DFT results

When cubic praseodymium titanate (Pr$_2$Ti$_2$O$_7$) (space group No. 227) is calculated with HSE06 hybrid DFT (remark: 4f moments left out), the magnetization M is 0.00 μ_B/atom.

We ran HSE06 hybrid DFT on Sn3Ta2O8 (space group C2/c) and found that its calculated smallest direct band-gap energy E$_g$,dir is 2.86 eV, its calculated SOC-corrected band gap is 2.84 eV, its mass density is 7.01 g/cc and its energy relative to competing phases is 5 meV per atom.